Tm2HfN3 (Immm); r²SCAN (remark: 4f moments left out); total magnetic moment per atom: 0.00 μ_B/atom
Gd4Al4O11 (Pm); r²SCAN; total magnetic moment per atom: 0.00 μ_B/atom
alpha-germanium selenide (Pnma); HSE06+D3; total magnetic moment per atom: 0.00 μ_B/atom
Zr2Ti2Mo (R-3m); r²SCAN; total magnetic moment per atom: 0.00 μ_B/atom
Sr2IrTeO6 (C2/m); r²SCAN; total magnetic moment per atom: 0.07 μ_B/atom
LiPt2 (R-3m); rev-vdW-DF2; total magnetic moment per atom: 0.00 μ_B/atom
Nb5Mo3 (Im-3m); r²SCAN; total magnetic moment per atom: 0.00 μ_B/atom
V2BS (P63/mmc); PBEsol; total magnetic moment per atom: 0.00 μ_B/atom
magnesium niobate (R3); r²SCAN; total magnetic moment per atom: 0.00 μ_B/atom
La2SnTe7 (Cmmm); vdW-DF-cx; total magnetic moment per atom: 0.00 μ_B/atom
LaGdTi2O7 (P21); r²SCAN+U (remark: the magnetic order is undecided); total magnetic moment per atom: 0.32 μ_B/atom
La4Al3 (I4/mmm); r²SCAN (remark: the magnetic order is undecided); total magnetic moment per atom: 0.00 μ_B/atom